First-principles data

Formula & System & Functional & Remark & Optical charge-transition level from charge +1 to 0, relative to the 4H-SiC VBM [eV] & Lattice relaxation energy following the vertical +1 → 0 transition [eV] & Optical charge-transition level from charge 0 to +1, relative to the 4H-SiC VBM [eV] & Lattice relaxation energy following the vertical 0 → +1 transition [eV] & Offset ΔQ of the potential energy minima in the configuration coordinate diagram, +1/0 [amu^½ Å] \\
\hline
C at an interstitial site near the interface between (1-100)-oriented 4H-SiC and its SiO2 overlayer & 0.9 Å into the 4H-SiC from interface 1, bonded to 3 C at charge +2, bonded to 3 C + 1 Si at charge -4 & DFT-HSE06 & one site in one model; includes a wider rearrangement of the stack; the defect moves or rebonds away from this site; this method missed its lab check & 2.07 & 0.48 & 0.64 & 0.94 & 2.2 \\